Computed values

r2SCAN+rVV10 predicts that S substituting for O (site 3 of 3) in La3SnO3 (P-1) (1 in 12) (remark: doubtful) has a density of states within about 0.4 eV of the Fermi energy of 0.213 states/eV per atom.